DFT results

rock-salt YSb by DFT (PBE) => density of states within about 0.2 eV of the Fermi energy 0.145 states/eV per atom
HfRuN₂ in P6̄m2 by DFT (PBEsol) => density of states within about 0.2 eV of the Fermi energy 1.051 states/eV per atom, average vF 2.121 10⁵ m/s
Hg2SeTe in R-3m, on the lattice of Cd2SeTe by DFT (LDA) => density of states within about 0.2 eV of the Fermi energy 0.560 states/eV per atom, average vF 6.828 10⁵ m/s
TaNbMoP₃ in R3, (101̄0) biaxial strain, ε = +0.8% by DFT (PBEsol) => density of states within about 0.2 eV of the Fermi energy 0.432 states/eV per atom, energy difference ΔE with respect to the unstrained lattice 2.340 meV/atom, mean in-plane normal stress in the tension-positive convention 3.362 GPa